Simulation summary

crystal; system; method; remark; result
reaction Al(C2H5)3* + ScCp2Cl* → Al(C2H5)3Cl* + ScCp2* on Al/Sc-terminated Al3Sc(111); -; harmonic transition-state theory on r2SCAN+rVV10//rev-vdW-DF2; the same calculation in rev-vdW-DF2 missed its lab check on barriers; "log10 k_fwd (s⁻¹ per site, unit coverages) at 200 °C 3.9; log10 k_fwd (s⁻¹ per site, unit coverages) at 300 °C 5.5; log10 k_fwd (s⁻¹ per site, unit coverages) at 400 °C 6.6; log10 of the reverse rate constant in s⁻¹ at 300 °C, per site at unit coverages 9.5"
MoO2Cl2* → MoO2Cl* + Cl* on Si-terminated tetragonal MoSi2(112) with 4.8 Cl/nm² preadsorbed; simulation cell of 1.24 nm² in the surface plane; harmonic transition-state theory on RPBE//rev-vdW-DF2; "the surface itself rearranges; the layer rearranges into a higher form than its reference, and a lower one may exist; may be too fast, as any rise to the separated fragments isn't counted; the reactant is unbound in this method, so this means little"; "log10(kf/s⁻¹) at 200 °C 11.9; log10(kf/s⁻¹) at 300 °C 12.0; log10(kf/s⁻¹) at 400 °C 12.1"
dissociation of adsorbed CH3CHCHC(CH3)O into adsorbed CH3CCHC(CH3)O and H on Mo(110); -; harmonic transition-state theory on r2SCAN+rVV10//rev-vdW-DF2; the same calculation in rev-vdW-DF2 missed its lab check on barriers; "log10(kf/s⁻¹) at 200 °C 10.5; log10(kf/s⁻¹) at 300 °C 11.0; log10(kf/s⁻¹) at 400 °C 11.4; log10 of the reverse rate constant in s⁻¹ at 300 °C, per site at unit coverages 2.9; log10 of the reaction probability per gas-surface collision at 300 °C 0.0"
the reaction SiH2N(CH3)2* → SiHN(CH3)2* + H* on Si-terminated Mo3Si(110); -; harmonic transition-state theory on r2SCAN+rVV10//rev-vdW-DF2; the same calculation in rev-vdW-DF2 missed its lab check on barriers; "log10(kf/s⁻¹) at 200 °C 9.0; log10(kf/s⁻¹) at 300 °C 9.8; log10(kf/s⁻¹) at 400 °C 10.3"
Cu(acac)2* → Cu(acac)* + acac* on Cu(111); acac: acetylacetonate; harmonic transition-state theory on RPBE//rev-vdW-DF2; the reactant is unbound in this method, so this means little; "log10(kf/s⁻¹) at 200 °C 13.0; log10(kf/s⁻¹) at 300 °C 13.1; log10(kf/s⁻¹) at 400 °C 13.1"
dissociation of adsorbed CH3CH(CH)NC(CH3)N into adsorbed CH3CH(C)NC(CH3)N and H on Co(0001); -; harmonic transition-state theory on r2SCAN+rVV10//rev-vdW-DF2; the same calculation in rev-vdW-DF2 missed its lab check on barriers; "log10(kf/s⁻¹) at 200 °C 5.9; log10(kf/s⁻¹) at 300 °C 7.2; log10(kf/s⁻¹) at 400 °C 8.1; log10 of the reverse rate constant in s⁻¹ at 300 °C, per site at unit coverages 9.9"
reaction Ru(EtCp)(dmpd)* → Ru(dmpd)* + (EtCp)* on Ru(0001) precovered with 5.0 O per nm²; 1.59 nm² cell, dmpd: 2,4-dimethylpentadienyl; harmonic transition-state theory on RPBE//rev-vdW-DF2; "the saddle is mainly another motion than the bond's breaking; may be too fast, as any rise to the separated fragments isn't counted; the reactant is unbound in this method, so this means little"; "log10(kf/s⁻¹) at 200 °C -8.4; log10(kf/s⁻¹) at 300 °C -4.6; log10(kf/s⁻¹) at 400 °C -2.0"
Langmuir–Hinshelwood step H2O* + F* → HF* + OH* on the (111) surface of Ir precovered with 13.6 F per nm²; simulation cell of 1.03 nm² in the surface plane; harmonic transition-state theory on optB88-vdW//rev-vdW-DF2; "the same calculation in rev-vdW-DF2 missed its lab check on clean surfaces' barriers; the barrier may be too low, as DFT didn't follow the whole path; may be too fast, as any rise to the separated fragments isn't counted"; "log10 k_fwd (s⁻¹ per site, unit coverages) at 200 °C 7.3; log10 k_fwd (s⁻¹ per site, unit coverages) at 300 °C 8.4; log10 k_fwd (s⁻¹ per site, unit coverages) at 400 °C 9.1"
Cl loss from adsorbed MoCl4 to give MoCl3* and Cl* on β-Mo2N(001) with Mo/N termination; -; harmonic transition-state theory on rev-vdW-DF2; "this method missed its lab check on barriers; it probably has a faster way to split"; "log10(kf/s⁻¹) at 200 °C 7.0; log10(kf/s⁻¹) at 300 °C 8.0; log10(kf/s⁻¹) at 400 °C 8.7; log10 of the reverse rate constant in s⁻¹ at 300 °C, per site at unit coverages 8.8; log10 of the reaction probability per gas-surface collision at 300 °C 0.0"
reaction cyclo[CH(SiI2)CHCHCHCH]* → cyclo[CH(SiI)CHCHCHCH]* + I* on Si-terminated CoSi2(111); -; harmonic transition-state theory on r2SCAN+rVV10//rev-vdW-DF2; "the same calculation in rev-vdW-DF2 missed its lab check on barriers; the saddle has no imaginary mode on a rigid slab"; "log10(kf/s⁻¹) at 200 °C 12.0; log10(kf/s⁻¹) at 300 °C 12.2; log10(kf/s⁻¹) at 400 °C 12.3; log10 of the reverse rate constant in s⁻¹ at 300 °C, per site at unit coverages 8.3"
conversion of H2O* + I* into HI* + OH* on the Si-terminated PtSi(011) slab (bulk cell with b < a < c); -; harmonic transition-state theory on optB88-vdW//rev-vdW-DF2; the same calculation in rev-vdW-DF2 missed its lab check on barriers; "log10 k_fwd (s⁻¹ per site, unit coverages) at 200 °C 9.8; log10 k_fwd (s⁻¹ per site, unit coverages) at 300 °C 10.2; log10 k_fwd (s⁻¹ per site, unit coverages) at 400 °C 10.6; log10 of the reverse rate constant in s⁻¹ at 300 °C, per site at unit coverages 10.8"
reaction Al(CH3CH(CH2)CH3)3* → Al(CH3CH(CH2)CH3)2* + CH3CH(CH2)CH3* on Al-terminated θ-CuAl2(001) precovered with 1.1 acac per nm²; 1.83 nm² cell, acac: acetylacetonate; harmonic transition-state theory on optB88-vdW//rev-vdW-DF2; "the same calculation in rev-vdW-DF2 missed its lab check on clean surfaces' barriers; the surface itself rearranges; the barrier may be too high, as the path starts above the reactants' lowest state; the layer rearranges into a higher form than its reference, and a lower one may exist; may be too fast, as any rise to the separated fragments isn't counted"; "log10(kf/s⁻¹) at 200 °C 5.6; log10(kf/s⁻¹) at 300 °C 6.7; log10(kf/s⁻¹) at 400 °C 7.6"
the reaction CH* → C* + H* on Rh(111) precovered with 4.0 C per nm²; 1.01 nm² cell; harmonic transition-state theory on rev-vdW-DF2; this method missed its lab check on clean surfaces' barriers; "log10(kf/s⁻¹) at 200 °C 0.7; log10(kf/s⁻¹) at 300 °C 2.9; log10(kf/s⁻¹) at 400 °C 4.5; log10 of the reverse rate constant in s⁻¹ at 300 °C, per site at unit coverages 8.4"
reaction AlH(EtCp)* → AlH* + (EtCp)* on Al-terminated RuAl(100); -; harmonic transition-state theory on r2SCAN+rVV10//rev-vdW-DF2; "the same calculation in rev-vdW-DF2 missed its lab check on barriers; DFT didn't follow the whole path"; "log10(kf/s⁻¹) at 200 °C 6.2; log10(kf/s⁻¹) at 300 °C 7.3; log10(kf/s⁻¹) at 400 °C 8.1; log10 of the reverse rate constant in s⁻¹ at 300 °C, per site at unit coverages 9.1"
Al(CH3CH(CH2)CH3)* + H* → Al* + CH3CH(CH3)CH3* on Al/Co-terminated CoAl(110); -; harmonic transition-state theory on r2SCAN+rVV10//rev-vdW-DF2; "the same calculation in rev-vdW-DF2 missed its lab check on barriers; the slab's lower magnetic state isn't used"; "log10 k_fwd (s⁻¹ per site, unit coverages) at 200 °C -8.1; log10 k_fwd (s⁻¹ per site, unit coverages) at 300 °C -4.4; log10 k_fwd (s⁻¹ per site, unit coverages) at 400 °C -1.8; log10 of the reverse rate constant in s⁻¹ at 300 °C, per site at unit coverages 3.9"
the reaction HCN* → CH* + N* on N-terminated ε-TaN(10-11); -; harmonic transition-state theory on optB88-vdW//rev-vdW-DF2; "the same calculation in rev-vdW-DF2 missed its lab check on barriers; the barrier may be too low, as DFT didn't follow the whole path"; "log10(kf/s⁻¹) at 200 °C -7.6; log10(kf/s⁻¹) at 300 °C -3.9; log10(kf/s⁻¹) at 400 °C -1.3; log10 of the reverse rate constant in s⁻¹ at 300 °C, per site at unit coverages -9.4; log10 of the reaction probability per gas-surface collision at 300 °C 0.0"
reaction Ru(cyclo[C(CHCH3)CHCHCHCH])* → Ru* + cyclo[C(CHCH3)CHCHCHCH]* on Ru/Si-terminated CsCl-type RuSi(110); -; harmonic transition-state theory on r2SCAN+rVV10//rev-vdW-DF2; the same calculation in rev-vdW-DF2 missed its lab check on barriers; "log10(kf/s⁻¹) at 200 °C -8.0; log10(kf/s⁻¹) at 300 °C -4.2; log10(kf/s⁻¹) at 400 °C -1.6; log10 of the reverse rate constant in s⁻¹ at 300 °C, per site at unit coverages 6.9"
the reaction BO* → B* + O* on Si-terminated NbSi2(10-12); -; harmonic transition-state theory on optB88-vdW//rev-vdW-DF2; the same calculation in rev-vdW-DF2 missed its lab check on barriers; "log10(kf/s⁻¹) at 200 °C 6.3; log10(kf/s⁻¹) at 300 °C 7.4; log10(kf/s⁻¹) at 400 °C 8.2"
formation of Rh(CH3CH(CH2)CH3)F5* and Al(CH3CH(CH2)CH3)2F* from RhF5* and Al(CH3CH(CH2)CH3)3F* on the Al/Rh-terminated RhAl(110) slab; -; harmonic transition-state theory on RPBE//rev-vdW-DF2; "a lower path, on which other bonds change too, may exist; only an estimate, as no saddle converged; a reactant or product has no intact minimum"; "log10 k_fwd (s⁻¹ per site, unit coverages) at 200 °C -15.4; log10 k_fwd (s⁻¹ per site, unit coverages) at 300 °C -10.8; log10 k_fwd (s⁻¹ per site, unit coverages) at 400 °C -7.5"
reaction Ti(N(CH3)2)2* → Ti(N(CH3)2)* + N(CH3)2* on Si/Ti-terminated Ti5Si3(0001); -; harmonic transition-state theory on RPBE//rev-vdW-DF2; "its magnetic state may differ from rev-vdW-DF2's; the program warned about an electronic state"; "log10(kf/s⁻¹) at 200 °C 6.8; log10(kf/s⁻¹) at 300 °C 7.8; log10(kf/s⁻¹) at 400 °C 8.6"
loss of a C atom from CHC* to the Al/Ni-terminated NiAl(110) surface, leaving CH* + C*; -; harmonic transition-state theory on r2SCAN+rVV10//rev-vdW-DF2; "the same calculation in rev-vdW-DF2 missed its lab check on barriers; the saddle has no imaginary mode on a rigid slab"; "log10(kf/s⁻¹) at 200 °C -3.3; log10(kf/s⁻¹) at 300 °C -0.5; log10(kf/s⁻¹) at 400 °C 1.5; log10 of the reverse rate constant in s⁻¹ at 300 °C, per site at unit coverages 2.0"
the reaction CH2CHO* + O* → CHCHO* + OH* on W(110); -; harmonic transition-state theory on optB88-vdW//rev-vdW-DF2; the same calculation in rev-vdW-DF2 missed its lab check on barriers; "log10 k_fwd (s⁻¹ per site, unit coverages) at 200 °C -0.7; log10 k_fwd (s⁻¹ per site, unit coverages) at 300 °C 1.6; log10 k_fwd (s⁻¹ per site, unit coverages) at 400 °C 3.3; log10 of the reverse rate constant in s⁻¹ at 300 °C, per site at unit coverages 8.3"
SiBr* + H* → HBr* + Si* on TaSi2 (10-12), Si-terminated surface; -; harmonic transition-state theory on rev-vdW-DF2; "this method missed its lab check on barriers; the surface itself rearranges; an earlier saddle may be higher"; "log10 k_fwd (s⁻¹ per site, unit coverages) at 200 °C -4.9; log10 k_fwd (s⁻¹ per site, unit coverages) at 300 °C -1.8; log10 k_fwd (s⁻¹ per site, unit coverages) at 400 °C 0.4; log10 of the reverse rate constant in s⁻¹ at 300 °C, per site at unit coverages 9.4"
the reaction SiIN(C(CH3)(NCH(CH3)2))(CH(CH3)2)* → iPr-amd* + SiI* on Co/Si-terminated CoSi(100); iPr-amd: N,N'-diisopropylacetamidinate; harmonic transition-state theory on rev-vdW-DF2; "this method missed its lab check on barriers; no saddle, as the path falls straight to the products"; "log10(kf/s⁻¹) at 200 °C 12.1; log10(kf/s⁻¹) at 300 °C 12.2; log10(kf/s⁻¹) at 400 °C 12.2; log10 of the reverse rate constant in s⁻¹ at 300 °C, per site at unit coverages 7.1"